{"compound": "ordered Sn0.5Ge0.5Si4C", "space_group": "Cm", "method": "PET-OMat-S (machine-learned potential)", "remark": "doubtful: the cell and its end members may not have kept one structure", "E_mix (ref. SnGe3Si8 and SnC3Si8, both P1) [meV per atom]": 149.9}